r2SCAN with half a core hole run on amorphous In-Zn mixed oxide with a molar In-to-Zn ratio of 5:1, O atom (neighbours Zn at 2.08 Å (which has 4 O), In at 2.18 Å (5 O), In at 2.20 Å (6 O), In at 2.35 Å (6 O)), quenched, defect-free, sample ID 2, 1 eV broadening applied, energy calibrant: measured ZnO peak (remark: such values missed their lab check; a learned potential made the glass) finished: E_onset (O K-edge, σ = 0.25 Mb) = 530.85 eV, O K-edge XAS centroid (528–548 eV) = 538.27 eV, E_peak (O K-edge XAS, peak 1 of 2) = 532.9 eV, O K-edge absorption peak energy (2nd of 2 peaks) = 537.9 eV
r2SCAN meta-GGA run on orthorhombic IrSi [Pnma], free-standing (001) nanofilm (thickness 1.88 nm), 24 atomic layers thick, terminated on each side by Si 0.89 Å above the next Ir plane before relaxation, current in the [100] direction at 300 K (remark: not checked against measurements) finished: Sharvin conductance per width G_Sh/W at a Fermi-level offset of -0.2 eV = 4.19 G₀/nm, Sharvin conductance per width G_Sh/W at a Fermi-level offset of -0.1 eV = 4.38 G₀/nm, Sharvin conductance per width G_Sh/W at a Fermi-level offset of +0.1 eV = 3.29 G₀/nm, Sharvin conductance per width G_Sh/W at a Fermi-level offset of +0.2 eV = 3.32 G₀/nm
r2SCAN+rVV10 run on bare RuO2(110), etch step CCl4(g) → CCl3 (on 1 Ru) + Cl (on 1 Ru), where the CCl3 is held only through its Cl, with no bond from its C to the surface (CCl4 breaking its C-Cl bond), 1.18 nm² cell (remark: not checked against measurements; r2SCAN+rVV10's magnetism here may be an artefact) finished: reaction barrier with respect to the adsorbed reactant = 0.30 eV, transition-state energy vs. reactants at infinite separation = -0.90 eV, effective barrier, defined as the largest rise from any state to a later state = 0.30 eV
DFT (PBEsol) run on B interstitial at the Σ11 (113)/[1-10] symmetric tilt GB in CoSi2 (fluorite structure), area per solute atom of 0.94 nm² (remark: not checked against measurements; it's nearly two separate defects in one place; on the faces it's nearly two separate defects; the fracture surfaces are metastable; may depend strongly on the coverage) finished: change in Griffith work of interfacial separation per solute atom (Rice-Wang, negative if embrittling), solute at the energetically preferred site on either fracture surface = -1.00 eV
r2SCAN on HSE06 geometries run on alpha-Al2O3 [R-3c], palladium incorporated on the aluminum sublattice, charge -1, spin 1, about C3 symmetry, nucleus: O with 4 Al at 1.85 to 1.99 Å, 4.77 Å from the atom with the most spin, mean of 3 alike (remark: in a test radical the isotropic part was over 25% off the all-electron value) finished: ¹⁷O isotropic hyperfine coupling constant = -1.60 MHz, A_dip(¹⁷O) (A∥ = A_iso + 2A_dip) = -0.54 MHz
r2SCAN meta-GGA run on cubic GaNi [Pm-3m], (111) cleavage, fracture surfaces ending in Ga and Ni layers respectively, originally 0.83 Å apart finished: broken-bond density = 83.7 per nm², longitudinal modulus along the plane normal = 308 GPa
HSE06 hybrid DFT run on monoclinic ZrO2 [P21/c], chlorine incorporated on the oxygen sublattice paired with silicon incorporated on the zirconium sublattice, charge 0, spin 1/2, on the O site with 3 Zr at a mean 2.09 Å, about C1 symmetry, nucleus: Cl with 1 Si at 2.35 Å, 2 Zr at 2.54 Å and 1 O at 2.70 Å, part of the defect, 2.54 Å from the atom with the most spin (remark: this charge is never the stable one; the isotropic part lacks core polarization; in a test radical the isotropic part was over 25% off the all-electron value) finished: ³⁵Cl A-tensor eigenvalue with the smallest absolute value = 0.05 MHz, principal component of A(³⁵Cl) with the second-largest magnitude = -0.37 MHz, largest-magnitude principal value of the ³⁵Cl hyperfine tensor = 1.73 MHz
RPBE//rev-vdW-DF2 run on Al(C2H5)Cl2* → Al(C2H5)Cl* + Cl* on the Al-terminated Ni2Al3(10-11) surface finished: activation energy from the adsorbed reactant = 0.34 eV, E_TS relative to the gas-phase reactant = -1.24 eV
r2SCAN with half a core hole run on amorphous In-Ga-Zn oxide (In:Ga:Zn = 4:1:1), O atom (neighbours Ga at 1.93 Å (which has 4 O), In at 2.11 Å (5 O), In at 2.13 Å (5 O), In at 2.24 Å (6 O)), defect-free, quenched sample 5, 1 eV broadening, energy scale calibrated to ZnO's measured peak (remark: not checked against measurements; a learned potential made the glass) finished: peak absorption cross section at the oxygen K edge (1st peak out of 5) = 1.12 Mb, O K-edge XANES peak height (absolute cross section, 2nd of 5 peaks) = 0.90 Mb, photoabsorption cross-section σ at the 3rd of 5 O K-edge peaks = 0.92 Mb, oxygen K-edge X-ray absorption cross section at peak 4 of 5 = 0.52 Mb, oxygen K-edge X-ray absorption cross section at peak 5 of 5 = 0.54 Mb
r2SCAN meta-GGA run on bixbyite In2O3, carbon incorporated on the oxygen sublattice paired with zinc incorporated on the indium sublattice, energetically preferred configuration in each charge state (remark: not checked against measurements) finished: Ω_rel for q = +3 with E_F at the valence-band maximum = 12.1 Å³, relaxation volume in charge state +3 with the Fermi level at the conduction band minimum = 28.3 Å³, lowest (most negative or least positive) strain derivative of the formation energy among defect orientations, (001) biaxial tension, charge state +3, Fermi level at the valence band maximum = -184 meV/%, biaxial strain coefficient of the defect formation energy ((001) plane, tensile positive), highest value over all orientations, charge state +3, Fermi energy at the valence-band edge = -25 meV/%, strain derivative of the defect formation energy for uniaxial stress along [110] (tensile strain positive), charge state +3, E_F at the VBM, minimum over defect orientations = -83 meV/%, formation energy change per unit tensile strain under [110] uniaxial stress, highest value over orientations, q = +3, E_F at the valence band maximum = 7 meV/%
RPBE on r2SCAN+rVV10 geometries run on shorted capacitor of wurtzite Al0.67Sc0.33N (0001) on Pt(111) and under Zr-ended ZrN(111), 8 cation planes thick, ordered alloy with zigzag chains of the rarer cation, fcc Pt and rock-salt ZrN strained to fit the film, abrupt single-domain model (remark: not checked against measurements) finished: interface-averaged electron Schottky barrier in the up-polarized state minus that in the down-polarized state = -0.56 eV, energy difference between polarization states (up minus down) = 2.45 J/m²
DFT (PBEsol) run on a-SiO2 surface at a coverage of 4.1 OH/nm², band of the Si-O stretch of OH bonded to Si (mixed with the bend of OH bonded to Si; motion of the slab's own bonds; the higher in wavenumber of 2 such; one mode per cell) at the reacting site before the step O-SiHCl2* + H2O → O-SiHCl(OH)* + HCl (earlier: SiHCl3 binds at O-H and loses Cl as HCl), 1.5 nm² per periodic cell (remark: one small patch, and a learned potential made the glass) finished: average length of the stretching bonds = 1.601 Å
r2SCAN+rVV10 run on LaCl3(10-10), top La atom (originally bonded to 8 Cl) carrying 3 SCH3 (the surface has 3 Cl fewer), 1.96 nm² cell finished: Bader charge q of the lanthanum atom = 2.06 e, total net charge on the ligands (Bader) = -1.78 e, Δz(La), outward positive = 0.04 Å, shortest La–surface bond length = 2.90 Å, residual coordination number of the La atom to the surface = 5
r2SCAN meta-GGA run on AuAl2 [Fm-3m], free-standing 1.17 nm diameter [100] nanowire, 36 atoms per repeat, as Al24Au12 (remark: partly reconstructed from the ideal cut) finished: average relaxation-induced bond strain with respect to the ideal as-cut geometry = -0.2 %, max. NW cross-sectional width (nucleus to nucleus) = 11.2 Å
harmonic transition-state theory on optB88-vdW//rev-vdW-DF2 run on reaction Ru(hfac)2(CO)2* → Ru(hfac)(CO)2* + hfac* on Ru(0001) precovered with 3.8 CO per nm², 1.59 nm² cell, hfac: hexafluoroacetylacetonate (remark: the same calculation in rev-vdW-DF2 missed its lab check on clean surfaces' barriers; a lower path may have been missed; DFT didn't follow the whole path; an earlier saddle may be higher; may be too fast, as any rise to the separated fragments isn't counted) finished: log10 of the forward rate coefficient in s⁻¹ at 200 °C = 8.1, log10 of the forward rate coefficient in s⁻¹ at 300 °C = 9.2, log10 of the forward rate coefficient in s⁻¹ at 400 °C = 9.9, log₁₀ of the reaction probability per gas-surface collision at 300 °C, without blocking by the layer = 0.0
r2SCAN+rVV10 run on otherwise H-covered Si(110), band of the symmetric Ge-Cl stretch of Cl bonded to Ge (mixed with the Ge-Si stretch of Si bonded to Ge and three Si; motion of the slab's own bonds; one mode per cell) at the reacting site after the step GeCl4(g) → GeCl3* + Cl* (at two bonded surface atoms (bare Si and bare Si)), 1.3 nm² cell (remark: the product may have lower forms; less sure, as it couples to atoms that were held) finished: harmonic frequency = 413 cm⁻¹, harmonic wavenumber ν̃ of the deuterated analogue (D instead of H) = 411 cm⁻¹
r2SCAN ΔSCF on HSE06 geometries run on amorphous Al2O3 with an orthorhombic Hf0.5Zr0.5O2(100) overlayer, O atom (bonded to 3 Al at 1.77 to 1.85 Å; 2.7 Å from the defect's centre; 2.4 Å into the amorphous Al2O3 from the interface) at an O vacancy (charge -1; spin moment 1 μB; at the interface) in a stack (remark: atoms' shifts narrowly missed their lab check; one small model of the interface; the alloy is an ordered stand-in; the mean of any spin-split line; includes this model's interface dipole) finished: oxygen 1s binding-energy shift relative to the mean line inside defect-free orthorhombic Hf0.5Zr0.5O2 = 0.23 eV
HSE06 hybrid DFT run on interstitial O near the interface of amorphous HfO2 on amorphous InGaZnO4, 4.5 Å into the amorphous InGaZnO4 from interface 2, bonded to 2 O at charge +2, bonded to 1 In + 2 Zn at charge -2 (remark: one site in one model; not converged with the cell's size; this method missed its lab check) finished: Fermi level above the amorphous InGaZnO4 VBM at which charge states +1 and 0 have equal formation energy = 1.40 eV, conduction band minimum of amorphous InGaZnO4 minus the (+1/0) charge transition level = 1.22 eV, Fermi level above the amorphous HfO2 VBM at which charge states +1 and 0 have equal formation energy = 0.85 eV, conduction band minimum of amorphous HfO2 minus the (+1/0) charge transition level = 4.70 eV
HSE06 on r2SCAN geometries run on amorphous In-Ga mixed oxide with a molar In-to-Ga ratio of 2:1, Ga atom (bonded to 5 O at 1.85 to 2.00 Å), pristine, quenched model 3 (remark: such values missed their lab check; a learned potential made the glass) finished: C_Q (e²qQ/h) of ⁷¹Ga = -17.0 MHz
DFT (PBEsol) run on single antimony adatom at a close-packed step of Rh(100) (remark: the same calculation in r2SCAN+rVV10 missed its lab check on barriers) finished: hop barrier on the terrace at the top of the step = 1.056 eV, ledge diffusion barrier, hopping at the foot of the step = 0.614 eV, interlayer hopping barrier E_a, upper step edge → lower terrace = 1.413 eV, ΔE_ES for the hopping mechanism, E_TS(descent) − E_TS(terrace) = 0.422 eV, step-descent barrier by exchange, from the upper step edge = 1.524 eV, excess energy of the exchange-descent transition state over the terrace-diffusion transition state = 0.534 eV
rev-vdW-DF2 run on reaction HfH(cyclo[CCHCHCHCH])(NH)* → Hf(cyclo[CCHCHCHCH])(NH)* + H* on Hf/N-terminated HfN(100) finished: breaking Hf-H bond distance at the TS = 3.40 Å, imaginary frequency of the transition state (magnitude, rigid slab) = 368 cm⁻¹, Q_ads^TS (Bader, net) = -1.22 e, zero-point energy correction to the forward activation energy = -0.08 eV
r2SCAN+rVV10 run on Pb single atom on defective free-standing 1H-WS2 monolayer with a four-atom vacancy (1 W + 3 neighbouring S) cut from the upper side, where the adatom comes to rest after approaching the upper face finished: minimum Pb–S distance = 2.94 Å
PBEsol on HSE06 geometries run on monoclinic HfO2, calcium incorporated on the hafnium sublattice paired with nitrogen incorporated on the oxygen sublattice, -2 charge state, spin-1/2, at the O site with 4 Hf neighbors at an average distance of 2.20 Å, near-C1 symmetry finished: net unpaired spin on all calcium atoms combined = 0.03 electrons, net unpaired spin on all hafnium atoms combined = 0.00 electrons, net unpaired spin on all nitrogen atoms combined = 0.74 electrons, net unpaired spin on all oxygen atoms combined = 0.23 electrons
r2SCAN on PBEsol geometries run on cubic W [Im-3m], W-site Ni at an edge dislocation with b ∥ ⟨100⟩, b = ⟨100⟩, ξ ∥ ⟨011⟩, (011) glide plane, defect repeated periodically every 8.9 Å along the line (remark: this method missed its lab check) finished: defect–dislocation binding energy, positive for attraction = 2.58 eV
transition-state theory with Eckart tunneling on PW6B95-D3(BJ)//ωB97X-D3(BJ) run on gas-phase abstraction Ti(N(CH3)2)2Cl2 + CH3 → Ti(N(CH3)2)2Cl + CH3Cl (remark: not checked against measurements) finished: decadic logarithm of the reaction rate constant in cm³ per molecule per second at 100 °C in the high-pressure limit = -23.2, decadic logarithm of the reaction rate constant in cm³ per molecule per second at 200 °C in the high-pressure limit = -21.1, decadic logarithm of the reaction rate constant in cm³ per molecule per second at 300 °C in the high-pressure limit = -19.8, decadic logarithm of the reaction rate constant in cm³ per molecule per second at 400 °C in the high-pressure limit = -18.8
B3LYP-D4/C-PCM run on second transition state for Ta–O bond cleavage by aqueous F⁻ in the Ta2O5 cluster model TaO(OH)2-OTaO(OH)2, 6 further explicit waters, etchant at 1 mol/L, a path on which the metal first binds the new group; at this point: H transfer finished: Ta-O bond distance (bond to the leaving group) = 2.045 Å, imaginary-mode frequency ν_i (magnitude) = 664 cm⁻¹
HSE06 hybrid DFT run on wz-GaN:Sr,Sn with 8.33% Sr and 8.33% Sn as percentages of all cation sites, fully relaxed Ga40Sr4Sn4N48 supercell, one special quasi-random structure (remark: not checked against measurements) finished: stiffened longitudinal acoustic velocity along c = 7.29 km s⁻¹
PW6B95-D3(BJ)//ωB97X-D3(BJ) run on prereaction complex for the ligand exchange CuI(g) + SiH2Cl2(g) → CuH(g) + SiHCl2I(g), singlet spin state (remark: not checked against measurements) finished: enthalpy change from the free reactants at 298 K = -73.1 kJ/mol
LAK on r2SCAN geometries run on amorphous In-Ga oxide (In:Ga = 1:1), Ga atom (bonded to 4 O; 3.58 Å from the defect) at interstitial H (charge +1; as a hydroxyl; nearest metals Ga at 2.5 Å, In at 2.6 Å, Ga at 2.6 Å, Ga at 2.7 Å and In at 2.8 Å) (remark: such values missed their lab check; a learned potential made the glass; includes a lasting rearrangement of the glass) finished: C_Q (e²qQ/h) of ⁷¹Ga = 13.6 MHz
r2SCAN meta-GGA run on InAlP2 (space group P-4m2) in which Mg replaces 3.12% of the Al atoms (3.4×10²⁰ cm⁻³), periodically doped ordered alloy, neutral impurities, r2SCAN cell parameters from before doping, excluding SOC (remark: the same calculation in HSE06 missed its lab check) finished: calculated carrier-induced bandgap shift at matched hole density (undoped host, uniform neutralising background) = 0.014 eV, Drude effective mass of the pure host with as many valence-band holes on a homogeneous negative background = 0.590 m₀, unscreened plasmon energy of the undoped host at matched hole density in a homogeneous neutralizing background = 0.892 eV
B3LYP-D4/C-PCM run on intermediate in the aqueous oxidation of the Ge-Si bond of GeH(OH)2-SiH3 (a cluster model of SiGe) by H2O2 with NH3, 3 further explicit waters, etchant at 1 mol/L, its parts already together, multistep oxidation; at this point: with the bond whole finished: Ge-Si bond distance (bond to the leaving group) = 2.416 Å
HSE06 hybrid DFT run on alpha-GaN, arsenic incorporated on the nitrogen sublattice paired with arsenic incorporated on the nitrogen sublattice, charge +1, spin 1/2, about Cs symmetry, nucleus: N with 4 Ga at 1.92 to 1.96 Å, 3.32 Å from the atom with the most spin, mean of 2 alike finished: atomic p spin population ρ_p (PAW sphere) = 0.040 electrons